DFT results

formula, system, theory, remark, result
Si–N bond cleavage in Si(NHSiH3)(OSiH3)(OH)-NHSiH3 (silicon oxynitride cluster model) via acid hydrolysis with H3O⁺ in water, "3 added explicit waters, c(etchant) = 1 mol/L, along the associative path", ωB97M-V/C-PCM//B3LYP-D4, this method missed its lab check; the change with temperature is unreliable; ωB97M-V's Si-N barriers are far below those from measured etch rates, "log10 k (Eyring, per bond, k in s⁻¹, 80 °C, 1 M etchant) 3.2; log10 k (Eyring, per bond, k in s⁻¹, 160 °C, 1 M etchant) 2.8"
oxidation of the Si–Si bond in the silicon cluster model Si(OH)3–SiH3 by aqueous peracetic acid, "stepwise oxidation mechanism, 3 additional explicit waters, etchant concentration 1 mol/L", ωB97M-V/C-PCM//B3LYP-D4, this method missed its lab check; the change with temperature is unreliable, "log10 k (Eyring, per bond, k in s⁻¹, 80 °C, 1 M etchant) -1.7"
"breaking in water of the hafnium–oxygen bond of Hf(OH)3-OHf(OH)3, a cluster mimicking HfO2, by NH2OH binding through its own oxygen", "pathway with the entering group first bound to the metal, at 1 M etchant with 3 more explicit waters", r²SCAN-D4/SMD//B3LYP-D4, "this method missed its lab check; the change with temperature is unreliable; the metal has fewer neighbors than in many solids, so may react far more easily than its film; the metal may hold too few waters; ωB97M-V's barriers on metals are below measured ones; forms with a further bridge, which can be much lower, were left out", "log10 k (Eyring, per bond, k in s⁻¹, 80 °C, 1 M etchant) 3.4"
wet-etch step in which HF in water breaks the Ge-Si bond of the SiGe cluster model Ge(SiH3)3-SiH3, "direct mechanism with no adduct intermediate, 3 additional explicit waters, etchant concentration 1 mol/L", PBE0-D3(BJ)/SMD//B3LYP-D4, this method missed its lab check; the change with temperature is unreliable; ωB97M-V's barriers for Ge and SiGe are far above those from measured etch rates, "log10 k (Eyring, per bond, k in s⁻¹, 80 °C, 1 M etchant) -18.5"
"HF-assisted Si(NH2)3-NHSiH3 + H2O reaction (aqueous Si–N cleavage, silicon nitride cluster model)", "3 added explicit waters, c(etchant) = 1 mol/L, along the associative path", ωB97M-V/C-PCM//B3LYP-D4, this method missed its lab check; the change with temperature is unreliable; ωB97M-V's Si-N barriers are far below those from measured etch rates, "log10 k (Eyring, per bond, k in s⁻¹, 80 °C, 1 M etchant) 6.1"
"aqueous Ge(SiH3)F2-SiH3 + F⁻ reaction (Ge–Si cleavage, SiGe cluster model)", "3 added explicit waters, c(etchant) = 1 mol/L, along the associative path", LC-ωPBE-D3(BJ)/SMD//B3LYP-D4, "this method missed its lab check; the change with temperature is unreliable; B3LYP-D4 and ωB97M-V disagree, so the saddle may be misplaced; ωB97M-V's barriers for Ge and SiGe are far above those from measured etch rates", "log10 k (Eyring, per bond, k in s⁻¹, 80 °C, 1 M etchant) -11.1"
the aqueous cleavage of the Si-Si bond of Si(OH)-Si across the dimer of a nine-atom cage cut from Si(100) and capped with H (a cluster model of silicon) by OH⁻, "3 further explicit waters, etchant at 1 mol/L, direct path with no adduct", LC-ωPBE-D3(BJ)/SMD//B3LYP-D4, this method missed its lab check; the change with temperature is unreliable; a lower path may exist, "log10 k (Eyring, per bond, k in s⁻¹, 80 °C, 1 M etchant) 2.3"
Si-O cleavage by aqueous acetic acid in a Si(OH)2F-OSiH3 cluster representing SiO2, "3 added explicit waters, c(etchant) = 1 mol/L, along the associative path", ωB97M-V/C-PCM//B3LYP-D4, this method missed its lab check; the change with temperature is unreliable, "log10 k (Eyring, per bond, k in s⁻¹, 80 °C, 1 M etchant) -0.4"
the aqueous cleavage of the Al-Sb bond of Al(OH)2(H2O)-SbH2 (a cluster model of AlSb) by H3PO4, "3 further explicit waters, etchant at 1 mol/L, a path on which the metal first binds the new group", r²SCAN-D4/SMD//B3LYP-D4, "this method missed its lab check; the change with temperature is unreliable; the metal has fewer neighbors than in many solids, so may react far more easily than its film; the metal may hold too few waters; ωB97M-V's barriers on metals are below measured ones", "log10 k (Eyring, per bond, k in s⁻¹, 80 °C, 1 M etchant) 7.1; log10 k (Eyring, per bond, k in s⁻¹, 160 °C, 1 M etchant) 8.0"
"cleavage of the Si–O bond in Si(CH3)2F-OSiH3, a molecular model of low-k organosilicate glass, by aqueous H3PO4", "3 added explicit waters, c(etchant) = 1 mol/L, along the associative path", r²SCAN-D4/SMD//B3LYP-D4, this method missed its lab check; the change with temperature is unreliable, "log10 k (Eyring, per bond, k in s⁻¹, 80 °C, 1 M etchant) -0.5; log10 k (Eyring, per bond, k in s⁻¹, 160 °C, 1 M etchant) -0.1"
wet-etch step in which H3PO4(aq) and H3O⁺(aq) together cleave the B-O bond of B(OH)2-OSi(OH)3 (model cluster for borosilicate glass), "associative reaction path, 1 M etchant as a preformed complex, 3 added explicit waters", PBE0-D3(BJ)/SMD//B3LYP-D4, this method missed its lab check; the change with temperature is unreliable, common logarithm of the transition-state theory (TST) rate per bond per second with 1 molar pre-associated etchant at 80 °C 3.7; common logarithm of the transition-state theory (TST) rate per bond per second with 1 molar pre-associated etchant at 160 °C 3.4
"the aqueous cleavage of the Si-N bond of Si(OH)-NH at a corner of the cage Si4(NH)6, whose other corners bear H (a cluster model of silicon nitride) by HF with H3O⁺", "3 further explicit waters, etchant at 1 mol/L, its parts already together, direct path with no adduct", PBE0-D3(BJ)/SMD//B3LYP-D4, this method missed its lab check; the change with temperature is unreliable; ωB97M-V's Si-N barriers are far below those from measured etch rates, common logarithm of the transition-state theory (TST) rate per bond per second with 1 molar pre-associated etchant at 80 °C 9.5
"aqueous SiH3-SnH3 + F⁻ reaction (Si–Sn cleavage, SiGeSn cluster model)", "3 added explicit waters, c(etchant) = 1 mol/L, along the associative path", r²SCAN-D4/SMD//B3LYP-D4, this method missed its lab check; the change with temperature is unreliable, "log10 k (Eyring, per bond, k in s⁻¹, 80 °C, 1 M etchant) 3.3"
Si–N bond-breaking reaction between HF2⁻ and a cluster mimicking silicon nitride (Si(NH2)3-NHSiH3) under aqueous conditions, "3 added explicit waters, c(etchant) = 1 mol/L, along the associative path", PBE0-D3(BJ)/SMD//B3LYP-D4, "this method missed its lab check; the change with temperature is unreliable; probably overstates the barrier, as another protonated group would leave first; ωB97M-V's Si-N barriers are far below those from measured etch rates", "log10 k (Eyring, per bond, k in s⁻¹, 80 °C, 1 M etchant) 4.3"
aqueous cleavage of the Si-Si bond of Si(OSiH3)(SiH3)2-SiH3 (a cluster model of silicon under its native oxide) by HF, "3 added explicit waters, c(etchant) = 1 mol/L, along the associative path", LC-ωPBE-D3(BJ)/SMD//B3LYP-D4, this method missed its lab check; the change with temperature is unreliable, "log10 k (Eyring, per bond, k in s⁻¹, 80 °C, 1 M etchant) -5.1"
"attack of aqueous F⁻, accompanied by NH4⁺, on SiO2 (modeled by the Si(OH)3-OSiH3 cluster) with rupture of the Si–O bond", "associative reaction path, 1 M etchant as a preformed complex, 3 added explicit waters", r²SCAN-D4/SMD//B3LYP-D4, this method missed its lab check; the change with temperature is unreliable, common logarithm of the transition-state theory (TST) rate per bond per second with 1 molar pre-associated etchant at 80 °C 3.3